First-principles data

intermetallic LaIrSn2 (No. 63)
functional: DFT-r2SCAN
volume per atom: 23.8 Å³/atom

intermetallic Mg4InSn (No. 123)
functional: DFT-r2SCAN
Bader partial charge averaged over Mg sites: 1.45 e
Bader partial charge averaged over In sites: -2.90 e
Bader partial charge averaged over Sn sites: -2.92 e

iron cobalt germanide (Fe3Co4Ge2) (No. 164)
functional: DFT-r2SCAN
electric field gradient V_zz at Ge: 0.30 ×10²¹ V/m²
EFG asymmetry parameter η at the Ge site: 0.00
Ge quadrupolar coupling constant C_Q (absolute value): 1.44 MHz
highest Ge NQR frequency: 0.241 MHz

rubidium manganese rhodium chloride (RbMnRhCl6) (No. 149)
functional: r²SCAN+U+rVV10
Curie-Weiss temperature θ_CW: 0.24 K

ScMoO4Cl (No. 12)
functional: DFT-r2SCAN
E(VB) − E(VB−1): 0.00 eV

intermetallic TiRh4Zn2Sn (No. 123)
functional: DFT-r2SCAN
L*: 78
CIE 1976 a* coordinate: -1
CIELAB b*: -1
C*_ab: 1

intermetallic NbPd9Bi2 (No. 123)
functional: DFT-r2SCAN
formation energy: -0.28 eV atom⁻¹

tantalum niobium vanadium selenide (TaNb2VSe8) (No. 160)
functional: r²SCAN+rVV10
g(E_F): 0.33 per eV per atom

calcium lanthanum scandium sulfide (Ca2LaScS4) (No. 10)
functional: DFT-r2SCAN
electric field gradient V_zz at La: -2.47 ×10²¹ V/m²
EFG asymmetry parameter η at the La site: 0.24
La quadrupolar coupling constant C_Q (absolute value): 12.3 MHz
highest La NQR frequency: 2.62 MHz
electric field gradient V_zz at Sc: -0.40 ×10²¹ V/m²
EFG asymmetry parameter η at the Sc site: 0.54

gold scandium telluride (AuScTe2) (No. 113)
functional: r²SCAN shifted to the HSE06 gap with spin–orbit coupling
ordinary index n_o at 589 nm (E ⊥ c): 5.05
refractive index at 589 nm for light polarized along c: 4.29

Y4C2Te (Cmcm)
functional: DFT-r2SCAN
stiffness coefficient c44: 53.1 GPa
stiffness coefficient c55: 66.8 GPa
stiffness coefficient c66: 67.6 GPa

intermetallic Mg2Ti (No. 164)
functional: DFT-r2SCAN
number of electrons per f.u. not assigned to any atom: 1.05

ScPd5Au6 (Immm)
functional: DFT-r2SCAN
interband contribution to ε_2 at 0.5 eV: 61
interband contribution to ε_2 at 0.75 eV: 36
interband contribution to ε_2 at 1 eV: 26
interband contribution to ε_2 at 1.25 eV: 24
interband contribution to ε_2 at 1.5 eV: 24
interband contribution to ε_2 at 2 eV: 19

intermetallic SrGaSn (No. 156)
functional: DFT-r2SCAN
product of resistivity and electron mean free path along the least favourable axis: 25.6 ×10⁻¹⁶ Ω m²

lanthanum palladium antimonide (LaPdSb) (No. 194)
functional: r²SCAN+rVV10
stiffness coefficient c11: 163 GPa
stiffness coefficient c12: 101 GPa
stiffness coefficient c13: 51.5 GPa
stiffness coefficient c33: 106 GPa
stiffness coefficient c44: 37.4 GPa

K2FeGeO4 (No. 82)
functional: DFT-HSE06
theoretical E_g (direct): 2.82 eV